{"formula": "D03 triiron aluminide", "case": "silver substitutional on aluminum, sublattice concentration 1/8", "xc": "r2SCAN", "DOS within ~0.4 eV of E_F [states/eV per atom]": 0.755, "spin polarization near E_F [%]": -56.32, "total spin magnetic moment of the cell [μB]": 61.15, "maximum atom-resolved spin moment [μB]": 2.765}
{"formula": "ZrMo3S8", "sg": "P-6m2", "case": "bismuth substitutional on molybdenum (site 2 of 2), sublattice concentration 1/9", "xc": "r2SCAN", "DOS within ~0.4 eV of E_F [states/eV per atom]": 0.222}
{"formula": "Cr3Au5", "sg": "Cmmm", "xc": "PBEsol", "remark": "not the ground state", "DOS within ~0.4 eV of E_F [states/eV per atom]": 0.838, "spin polarization near E_F [%]": 42.66, "Hill shear modulus [GPa]": 34.67, "modulus of elasticity (Hill average) [GPa]": 95.97, "maximum atom-resolved spin moment [μB]": 3.680, "Poisson's ratio (Voigt–Reuss–Hill average)": 0.384}
{"formula": "Ti2Sn3SSe9", "sg": "P1", "case": "bromine substitutional on selenium (site 6 of 9), sublattice concentration 1/18", "xc": "HSE12s", "DOS within ~0.4 eV of E_F [states/eV per atom]": 0.104}
{"formula": "TaNb2WO8", "sg": "Imm2", "xc": "rev-vdW-DF2", "DOS within ~0.4 eV of E_F [states/eV per atom]": 0.449}
{"formula": "AgZn2MnS4", "sg": "I-42m", "case": "Se substituting for S, 1 in 16", "xc": "r2SCAN", "DOS within ~0.4 eV of E_F [states/eV per atom]": 0.268, "spin polarization near E_F [%]": 98.11, "total spin magnetic moment of the cell [μB]": 16, "maximum atom-resolved spin moment [μB]": 3.942}
{"formula": "Y2BiO2", "sg": "I4/mmm", "case": "Re substituting for Y, 1 in 10", "xc": "r2SCAN", "DOS within ~0.4 eV of E_F [states/eV per atom]": 0.195, "spin polarization near E_F [%]": -15.54, "total spin magnetic moment of the cell [μB]": 1.05}
{"formula": "Zr6RuSn2", "sg": "P-62m", "case": "neutral zirconium-on-tin antisite, supercell of 27 atoms", "xc": "PBEsol", "DOS within ~0.4 eV of E_F [states/eV per atom]": 1.035}
{"formula": "HfTiZn2", "sg": "Fm-3m", "case": "neutral zinc-site vacancy, supercell of 32 atoms", "xc": "r2SCAN+SOC", "DOS within ~0.4 eV of E_F [states/eV per atom]": 0.684}
{"formula": "TiCoSn", "sg": "Pnma", "xc": "HSE06", "DOS within ~0.4 eV of E_F [states/eV per atom]": 0.359}
{"formula": "Ti3TaPt2Al6", "sg": "Imm2", "case": "neutral aluminum-site vacancy (site 2 of 6), supercell of 24 atoms", "xc": "HSE06", "remark": "doubtful: the average over energy may be far from the value at the Fermi level itself, and can even change the other way", "DOS within ~0.4 eV of E_F [states/eV per atom]": 0.473}
{"formula": "WSi5C6", "sg": "P2", "case": "phosphorus substitutional on carbon (next to 3 Si and 1 W), sublattice concentration 1/12", "xc": "r2SCAN", "DOS within ~0.4 eV of E_F [states/eV per atom]": 0.302}
{"formula": "B2 iron monosilicide", "case": "zinc substitutional on silicon, sublattice concentration 1/16", "xc": "LDA", "remark": "doubtful: the average over energy may be far from the value at the Fermi level itself, and can even change the other way", "DOS within ~0.4 eV of E_F [states/eV per atom]": 0.286}
{"formula": "MgZr2Al", "sg": "P4/mmm", "case": "neutral Ar interstitial, 36-atom cell", "xc": "TM", "DOS within ~0.4 eV of E_F [states/eV per atom]": 0.749}
{"formula": "Pt2In3", "sg": "P-3m1", "case": "aluminum substitutional on platinum, sublattice concentration 1/12", "xc": "r2SCAN", "DOS within ~0.4 eV of E_F [states/eV per atom]": 0.233}
{"formula": "MgLa2InN", "sg": "P4/mmm", "case": "neutral indium self-interstitial, supercell of 30 atoms", "xc": "rev-vdW-DF2", "DOS within ~0.4 eV of E_F [states/eV per atom]": 0.461}
{"formula": "Pt5Cu7", "sg": "Cmmm", "xc": "PBEsol", "DOS within ~0.4 eV of E_F [states/eV per atom]": 0.634}
{"formula": "Hf2Ti2GeSi7", "sg": "C2", "case": "neutral Si vacancy (next to 3 Hf, 5 Si and 2 Ti), 24-atom cell", "xc": "r2SCAN", "DOS within ~0.4 eV of E_F [states/eV per atom]": 0.431}
{"formula": "TiMo3C2N2", "sg": "P3m1", "case": "boron substitutional on carbon (next to 3 Mo and 3 Ti), sublattice concentration 1/8", "xc": "HSE06", "DOS within ~0.4 eV of E_F [states/eV per atom]": 0.232, "spin polarization near E_F [%]": -1.94, "total spin magnetic moment of the cell [μB]": 4.35, "maximum atom-resolved spin moment [μB]": 0.578}
{"formula": "ZrTaW2C4", "sg": "P-1", "xc": "PBEsol", "DOS within ~0.4 eV of E_F [states/eV per atom]": 0.262}
{"formula": "Ta8CuN9", "sg": "R3m", "case": "distant pair", "xc": "vdW-DF-C09", "DOS within ~0.4 eV of E_F [states/eV per atom]": 0.272}
{"formula": "SrPd4Ag", "sg": "F-43m", "case": "neutral silver-site vacancy, supercell of 24 atoms", "xc": "optB86b-vdW", "DOS within ~0.4 eV of E_F [states/eV per atom]": 0.624}
{"formula": "Mg5Zn3", "sg": "P63/mcm", "xc": "LDA", "DOS within ~0.4 eV of E_F [states/eV per atom]": 0.334}
{"formula": "vanadium disilicide", "sg": "I4/mmm", "case": "lead substitutional on silicon, sublattice concentration 1/18", "xc": "r2SCAN", "DOS within ~0.4 eV of E_F [states/eV per atom]": 0.419}